DFT results

The reaction Si-H + CH3OH → Si-OCH3 + H2 of one molecule with one Si-H bond in a-Si:H supercell of composition H12Si108 (hydrogen atomic fraction 10%) (at one 1.49 Å bond picked as typical, with the attacked Si bonded to 1 H and 3 Si, and the leaving H to 1 Si, before the molecule comes) was studied in r2SCAN+rVV10 (remark: a learned potential made the glass), where its Bader charge of the attacked Si equals 0.66 e and its Bader charge of the leaving H equals -0.63 e. The reaction Si-O + CH3OH → Si-OCH3 + H-O of one molecule with one Si-O bond in phosphosilicate glass with one P to eight Si (modelled as Si32P4O74) (at one 1.61 Å bond picked as typical, with the attacked Si bonded to 4 O, and the leaving O to 2 Si at an angle of 132° to the bond, at the transition state) was studied in r2SCAN+rVV10 (remark: the glass is a bond-switching model), where its Bader charge of the attacked Si equals 3.26 e, its Bader charge of the leaving O equals -1.52 e, its Bader charge of the molecule's O equals -1.34 e and its Bader charge of the transferred H equals 0.64 e. Within r2SCAN+rVV10, the reaction Si-O + H2 → Si-H + H-O of one molecule with one Si-O bond in amorphous Zn2SiO4 (at one 1.61 Å bond picked as typical, with the attacked Si bonded to 4 O, and the leaving O to 1 Si and 2 Zn at angles of 118° and 148° to the bond, with the molecule beside it, before it reacts) (remark: a learned potential made the glass) is found to have a Bader charge of the attacked Si of 3.22 e, a Bader charge of the leaving O of -1.50 e, a Bader charge of the molecule's attacking H of -0.05 e and a Bader charge of the transferred H of 0.05 e. The reaction Si-O + HCl → Si-Cl + H-O of one molecule with one Si-O bond in normal-density SiO2 continuous random network generated by bond switching (initial state with the molecule next to one representative site: d(Si–O) = 1.62 Å, ∠Si–O–Si = 127°, attacked Si neighbors 4 O, leaving O neighbors 2 Si) was studied in r2SCAN+rVV10 (remark: the glass is a bond-switching model), where its Bader charge of the attacked Si equals 3.26 e, its Bader charge of the leaving O equals -1.63 e, its Bader charge of the molecule's Cl equals -0.39 e and its Bader charge of the transferred H equals 0.37 e. The reaction Si-O + H2S → Si-SH + H-O of one molecule with one Si-O bond in a-La2Si2O7 (at one 1.65 Å bond picked for a low transition state, with the attacked Si bonded to 4 O, and the leaving O to 1 Si and 2 La at angles of 96° and 108° to the bond, before the molecule comes) was studied in r2SCAN+rVV10 (remark: a learned potential made the glass), where its Bader charge of the attacked Si equals 3.19 e and its Bader charge of the leaving O equals -1.52 e. The reaction Si-O + H2S → Si-SH + H-O of one molecule with one Si-O bond in borophosphosilicate glass (Si28B6P4O75, B:P:Si = 3:2:14) (initial state with the molecule next to one 1.62 Å bond chosen for a low-lying TS, where the attacked Si has 4 O neighbors and the leaving O has 2 Si, at 144° to that bond) was studied in r2SCAN+rVV10 (remark: the glass is a bond-switching model), where its Bader charge of the attacked Si equals 3.27 e, its Bader charge of the leaving O equals -1.64 e, its Bader charge of the molecule's S equals 0.07 e and its Bader charge of the transferred H equals 0.01 e. The reaction Si-O + H2S → Si-SH + H-O of one molecule with one Si-O bond in a-Si2N2O (at one 1.63 Å bond picked for a low transition state and for a low product, with the attacked Si bonded to 3 O and 1 N, and the leaving O to 2 Si at an angle of 120° to the bond, with the molecule beside it, before it reacts) was studied in r2SCAN+rVV10 (remark: a learned potential made the glass), where its Bader charge of the attacked Si equals 3.13 e, its Bader charge of the leaving O equals -1.65 e, its Bader charge of the molecule's S equals -0.12 e and its Bader charge of the transferred H equals 0.06 e. The reaction Si-C + HBr → Si-Br + H-C of one molecule with one Si-C bond in amorphous SiOCN with 11 at.% H (Si40O40N18C10H14 model) (at one 2.03 Å bond picked for a low transition state, with the attacked Si bonded to 1 O, 1 N and 2 C, and the leaving C to 4 Si at angles of 99°, 115° and 116° to the bond, with the molecule beside it, before it reacts) was studied in r2SCAN+rVV10 (remark: the glass is a bond-switching model), where its Bader charge of the attacked Si equals 2.93 e, its Bader charge of the leaving C equals -2.69 e, its Bader charge of the molecule's Br equals -0.24 e and its Bader charge of the transferred H equals 0.24 e. Within r2SCAN+rVV10, the reaction Si-O + H2S → Si-SH + H-O of one molecule with one Si-O bond in amorphous silicon oxycarbide with 9% C and no H (modelled as Si42C10O64) (at one 1.66 Å bond picked as typical, with the attacked Si bonded to 3 O and 1 C, and the leaving O to 2 Si at an angle of 129° to the bond, before the molecule comes) (remark: the glass is a bond-switching model) is found to have a Bader charge of the attacked Si of 3.14 e and a Bader charge of the leaving O of -1.63 e. Within r2SCAN+rVV10, the reaction Si-O + HCl → Si-Cl + H-O of one molecule with one Si-O bond in amorphous Hf2Si2O5N2 (at one 1.61 Å bond picked for a low transition state, with the attacked Si bonded to 3 O and 1 N, and the leaving O to 2 Si at an angle of 176° to the bond, at the transition state) (remark: a learned potential made the glass; the attacked bond doesn't fully break; a higher saddle may lie on the way) is found to have a Bader charge of the attacked Si of 3.18 e, a Bader charge of the leaving O of -1.55 e, a Bader charge of the molecule's Cl of -0.63 e and a Bader charge of the transferred H of 0.56 e. The reaction Si-H + HCl → Si-Cl + H2 of one molecule with one Si-H bond in hydrogenated amorphous silicon carbonitride (a-SiCN:H, 21 at.% H, Si46N32C26H28 cell) (at one 1.5 Å bond picked as typical, with the attacked Si bonded to H at 1.50, C at 1.82, C at 1.84 and C at 1.88 Å, and the leaving H to 1 Si, at the transition state) was studied in r2SCAN+rVV10 (remark: the glass is a bond-switching model; other bonds change too), where its Bader charge of the attacked Si equals 2.72 e, its Bader charge of the leaving H equals -0.27 e, its Bader charge of the molecule's Cl equals -0.69 e and its Bader charge of the transferred H equals 0.18 e. Within r2SCAN+rVV10, the reaction Si-O + CH3OH → Si-OCH3 + H-O of one molecule with one Si-O bond in Si30C10O55H30 model of organosilicate glass (SiCOH) with a methyl-to-silicon ratio of 1:3 (at one 1.63 Å bond picked for a low product, with the attacked Si bonded to 3 O and 1 C, and the leaving O to 2 Si at an angle of 151° to the bond, before the molecule comes) (remark: the glass is a bond-switching model) is found to have a Bader charge of the attacked Si of 3.15 e and a Bader charge of the leaving O of -1.65 e.